PBEsol+DMFT predicts that Zr2TiPtS8 (zirconium titanium platinum sulfide) in P2/m, #10 (ε_[010] = +1.2%, uniaxial) has a largest persistent d-electron local moment in the paramagnet of 0.034 Bohr magnetons and a maximum short-time (τ = 0) d-shell moment of 1.392 Bohr magnetons.
r²SCAN+D3(BJ) gives As2 Br2 O1 Se1 in Pm, #6 a calculated band-gap energy of 1.45 eV.
MACE-MPA-0 (machine-learned potential) predicts that NaLi2LuP2 (sodium lithium lutetium phosphide) in P-3m1, #164 (remark: without LO-TO splitting) has a highest phonon wavenumber at q = 0 (without LO–TO splitting) of 457 cm-1.
BLYP predicts that Ca3SiN3 in R-3 (remark: doubtful: it includes the strain energy of another functional's geometry) has an E_form of -1.12 eV per atom.
PBEsol gives TiPdNi4 in F-43m (remark: without LO-TO splitting) a highest phonon wavenumber at q = 0 (without LO–TO splitting) of 429 cm-1.
AM05 gives Rb3NiH6 (rubidium nickel hydride) in Fm-3m, #225 a lowest q = 0 optical phonon frequency ν_opt (minus sign if imaginary) of 81.21 cm-1.
r2SCAN predicts that C2 N2 Ta1 W3 in Cm, #8 (ε_[001] = +0.8%, uniaxial) has a length of lattice vector a of 7.582 Å, a b lattice parameter of 2.914 Å, a c lattice constant of 7.677 Å, a D_calc of 15.47 g cm⁻³, an average nearest-neighbour interatomic distance of 2.192 Å and a shortest bond length from C to its first coordination sphere of 2.187 Å.
HSEsol gives Cd2SbCl in R3m a calculated band-gap energy of 0.00 eV.